Calculated properties

Compound	Space group	Case	Method	Remark	Result
gaseous Zn(SiMe3)⁻	-	anion of: (trimethylsilyl)zinc	ωB97M-V//ωB97X-D3(BJ)	-	spin multiplicity of the lowest electronic state 1
hydroxylated m-ZrO2(-111) slab with 4.5 bridge-bonded OH per nm² of surface	-	surface Zr atom (bonded to 6 O, and to O of the adsorbate; 1.6 Å below the adsorbate-free surface's top heavy atom) beside intact adsorbed Mo(CO)6, surface coverage 0.75 nm⁻²	PBEsol ΔSCF on r²SCAN+rVV10 geometries	its lab check passed, but had no case like this; less sure for a transition metal in a compound	Zr 3d5/2 binding energy shift relative to the substrate peak -0.18 eV
conversion of CH3C(O)OOH and SiF3(GeH3) to CH3COOH and SiF3(OGeH3) in an aqueous medium	-	un-ionized molecules at 1 M in pure water, without explicit solvation	r²SCAN-D4/SMD//B3LYP-D4	checked against only a few measurements	Gibbs free energy change for the reaction at 25 °C -455.8 kJ mol⁻¹
diamond cubic Si	Fd-3m	interstitial Nb, charge +1, spin 1, about C3v symmetry, nucleus: Si with 4 Si at 2.35 to 2.36 Å, 4.52 Å from the atom with the most spin, mean of 3 alike	DD-PBE0 on HSE06 geometries	sensitive to the k-mesh	∫(ρ↑ − ρ↓) dV over the atom's Voronoi cell 0.005 electrons
copper (Cu)	Fm-3m	Ta_Cu + N_i defect complex, cell with 108 lattice sites, defect–defect distance 4.11 Å, 1 bridging host atom, N 6-fold coordinated to Cu	DFT (r2SCAN)	-	change in relaxation volume upon pair formation 0.1 Å^3; maximum displacement d_max of the host atoms 0.18 Å; net Bader charge of tantalum 1.17 e; closest Ta-Cu contact 2.55 Å; offset Δr(Ta) from the lattice site 0.04 Å; net Bader charge of nitrogen -1.21 e
amorphous SiO2 surface with an OH density of 4.1 nm⁻²	-	MoO2Cl2 adsorbed on a full inhibitor layer of (diethylamino)trimethylsilane (bound by SiMe3(NEt2) + H* → SiC3H9* + C4H11N; 2.8 per nm²), 1.45 nm² supercell	HSE06-D3(BJ)//r²SCAN+rVV10	not checked against measurements; one patch of a glass that a learned potential made; the slab has a lower form	molecular ΔE_ads (negative for binding) -0.61 eV
the reaction Ru(CH2CHCHCH2)(CO)* → Ru(CO)* + CH2CHCHCH2* on Ru(0001)	-	-	optB88-vdW//rev-vdW-DF2	this method puts whole depositions too far uphill	energy change of the surface reaction, each species adsorbed on its own 0.24 eV
P in place of one Ni atom in the top plane of the ferromagnetic Ni(100) surface	-	-	r²SCAN+rVV10 on rescaled rev-vdW-DF2 geometries	the same calculation in rev-vdW-DF2 missed its lab check on pure metals	substitution energy of P for Ni (P referenced to gas-phase PH3 minus 3/2 H2, Ni to ferromagnetic bulk Ni) -2.12 eV; E_seg (vs. equivalent site 5.2 Å deep, negative when this site is preferred) -1.00 eV
reaction MoCp(CO)* → Mo(Cp)* + CO* on Mo(110)	-	-	harmonic transition-state theory on rev-vdW-DF2	this method missed its lab check on barriers; close to its periodic image, so may depend on the cell's size	log10 k_fwd (s⁻¹) at 200 °C 1.7; log10 k_fwd (s⁻¹) at 300 °C 3.9; log10 k_fwd (s⁻¹) at 400 °C 5.5
TaN(001)/a-SiO2/TaN(001) MIM structure with 4.0 added oxygen atoms per nm²	-	N atom (bonded to 6 Ta at 1.98 to 2.79 Å; 1.6 Å into the electrode from the electrode's outer plane) in a stack	DFT (r2SCAN)	one small model of the interface	q_Bader(N) in the ground state -1.70 e
MgNi2P	Pnma	structure relaxed with r2SCAN, axes chosen so that a > b > c	HSE06 + Boltzmann transport with a constant relaxation time	the same calculation in r2SCAN missed its lab check on Hall coefficients for a constant mean free path; a component's sign depends on the scattering that is assumed; so anisotropic that a polycrystal's value can lie far from the mean	295 K ordinary Hall coeff. (low field, B along a, − for electrons, + for holes) -2.62 ×10⁻¹⁰ m³/C; ordinary R_H (B ∥ b, B → 0, 295 K) -4.28 ×10⁻¹⁰ m³/C; ordinary weak-field Hall coefficient at 295 K with the field along the c axis (negative for electron-like carriers) 4.97 ×10⁻¹⁰ m³/C; ordinary R_H at 295 K (low-field limit, directional average, negative if electron-like) -0.642 ×10⁻¹⁰ m³/C
amorphous In-Ga-Zn oxide (In:Ga:Zn = 2:2:1)	-	Ga atom (bonded to 5 O; 3.76 Å from the defect) at interstitial H (charge +1; as a hydroxyl; nearest metals Ga at 2.3 Å, Ga at 2.5 Å, Ga at 2.5 Å, In at 2.6 Å and Zn at 3.0 Å)	HSE06 on r²SCAN geometries	such values missed their lab check; a learned potential made the glass	quadrupole interaction constant C_Q of the ⁷¹Ga nucleus -14.2 MHz
SiF2CH3* -> SiFCH3* + F* on PtSi(011) with Si termination, in the b < a < c setting	-	-	rev-vdW-DF2	this method missed its lab check	activation barrier relative to the adsorbed reactant 0.59 eV
RuAl (110) surface, bare before adsorption, with 12.0 × 10¹⁴ I atoms/cm² adsorbed	-	reaction HI(g) → I(surface) + 1/2 H2(g), 1.00 nm² surface cell	r²SCAN+rVV10	this method missed its lab check; a rebuilt layer, which a real surface needn't reach; r2SCAN+rVV10's magnetism here may be an artefact	mean ΔE_rxn from zero up to this coverage -1.30 eV
gas-phase insertion pathway from IrF6 + SiCl2 to Ir(SiCl2F)F5	-	-	ωB97X-D3(BJ)	a species has a lower, rearranged form	entropy change of the reaction at 298 K and 1 bar -136.9 J/(mol K); zero-point energy difference (products minus reactants) 3.6 kJ mol⁻¹
amorphous InGaZnO_x (In/Ga/Zn molar ratio 2/3/1)	-	O atom (bonded to 2 In and 1 Ga; 3.00 Å from the defect) at interstitial H (charge +1; as a hydroxyl; nearest metals Ga at 2.4 Å, Zn at 2.8 Å, In at 2.8 Å, In at 3.4 Å and In at 3.5 Å)	DFT (r2SCAN)	not checked against measurements; a learned potential made the glass; without the cell's charged background, about 0.2 eV higher per unit of positive charge; with the core hole its sign may differ	initial-state chemical shift of the O 1s binding energy from its mean in the defect-free film -0.06 eV; initial-state ΔBE(O 1s) vs. the same atom without the defect 0.07 eV
gaseous TaF4(SMe2)	-	name: (dimethyl sulfide)tetrafluorotantalum	ωB97M-V//ωB97X-D3(BJ)	not checked against measurements	first adiabatic ionization energy 6.42 eV
4H-carborundum	-	nitrogen interstitial, 4H polytype, charge 0, spin 1/2, about Cs symmetry, nucleus: Si with 4 C at 1.85 to 1.89 Å, 4.4 Å from the atom with the most spin, mean of 2 alike	r²SCAN on HSE06 geometries	-	∫(ρ↑ − ρ↓) dV over the atom's Voronoi cell 0.008 electrons
gas-phase reaction SnMe3(NHEt) → SnHMe3 + HN=CHMe	-	-	ωB97M(2)//PBE0-D3(BJ)	not checked against measurements	reaction enthalpy ΔH_r at T = 298 K 87.2 kJ mol⁻¹
an isolated pair of neutral Cr and Rb atoms	-	lowest electronic state found, head-on collision, by centre-of-mass energy	scalar-relativistic Hartree-Fock	not checked against measurements	minimum internuclear distance at a collision energy of 1000 eV 0.572 Å; minimum internuclear distance at a collision energy of 3000 eV 0.3932 Å
clean NiAl(110)	-	etch step HBr(g) → Br (on 1 Al and 2 Ni) + H (on 1 Al and 1 Ni) (HBr breaking its H-Br bond), 0.92 nm² surface cell	r²SCAN+rVV10	-	bromine-hydrogen distance in the transition-state geometry, for the bond that breaks 1.56 Å; lower bound on the imaginary frequency of the first-order saddle point 73 cm-1
amorphous ZrF4	-	reaction Zr(CH3)3* + F* → Zr vacancy + ZrF(CH3)3(g) at a top Zr atom (originally bonded to 6 F), 1.39 nm² cell	r²SCAN+rVV10	not checked against measurements; one site of one small amorphous model	E_des of the etch product 2.43 eV
aqueous cleavage of the B-O bond of [B(OH)3-OH]⁻ by H2O2 (keeping its O-O bond)	-	explicit solvation by 3 extra waters, 1 molar etchant, dissociative channel	PBE0-D3(BJ)/SMD//B3LYP-D4	this method missed its lab check	free energy of the pre-reaction complex with respect to the isolated reactants at 25 °C -0.1 kJ mol⁻¹; Gibbs energy of the first transition state relative to the separated reactants (B-O breaks and H transfer, 25 °C) 43.8 kJ/mol; ΔG(intermediate) vs. separated reactants (bond broken, site left vacant, 25 °C) -0.3 kJ mol⁻¹; G(TS2) − ΣG(isolated reactants) for the B–O bond-forming step at 25 °C 30.3 kJ mol⁻¹; G_rel of the product complex (25 °C, reference: infinitely separated reactants) -5.8 kJ mol⁻¹
m-hafnium dioxide	-	nitrogen on the oxygen site, oxygen site having 3 hafnium neighbours, mean distance 2.08 Å, excess of spin-up over spin-down worth 0 μB at charge +3 and 1 μB at charge +2, charge +2 relaxed to a metastable form	HSE06 + one-dimensional multiphonon theory	one charge is never the lowest (negative U); a lower electronic state was found; the carrier changes its orbital on the way; one vibration describes it poorly; the host also self-traps holes; the repulsion is overstated; such values missed their lab check badly, and real capture can be far faster	direct NMP hole capture cross section, 300 K, charge state +2 1e-20 cm²; direct NMP hole capture cross section, 150 K, charge state +2 8.3e-23 cm²; direct NMP hole capture cross section, 450 K, charge state +2 1.1e-19 cm²; direct multiphonon rate coefficient for hole capture at T = 300 K into the defect with initial charge q = +2 6.8e-14 cm³/s; thermal activation energy of σ_p near 300 K, hole capture by the defect in charge state +2 0.16 eV